DFT results

formula & space group & system & theory & remark & result \\
\hline
cesium manganese selenide Cs2MnSe2 & Ibam, #72 & keeping the Cs2MnTe2 lattice & LDA & - & electron effective mass 0.20 m_e \\
GeSi3C3Sn & R3m & +1% uniaxial strain along [1-100] & PET-OMAD-S (machine-learned potential) & - & volume 14.0 Å³/atom \\
AlBN2 & R3m, #160 & - & PBE0@PBE & - & theoretical band gap 5.08 eV \\
tungsten rhenium sulfide WReS4 & P-3m1, #164 & - & PBE+D3(BJ) & doubtful & density of states within about 0.4 eV of the Fermi level 0.442 states/eV per atom \\